At the Stillinger-Weber (force field) level, CdZnS2 (No. 156) shows a volume of 22.1 Å³ per atom.
At the SevenNet-l3i5 (machine-learned potential) level, Sn3SSeTe (No. 156) shows a volume of 28.6 Å³ per atom.